Computed values

DFT-PBEsol run on Cr1 Mn2 Ni1 (Fm3̄m), +3.6% biaxial strain in the (001) plane (remark: doubtful; without LO-TO splitting) finished: maximum zone-center phonon frequency (no LO-TO splitting) = 270 cm^-1
DFT-r2SCAN run on Co1 Cs2 F1 S2 (P3̄m1), +0.75% uniaxial strain along [0001] (remark: without LO-TO splitting) finished: maximum zone-center phonon frequency (no LO-TO splitting) = 334 cm^-1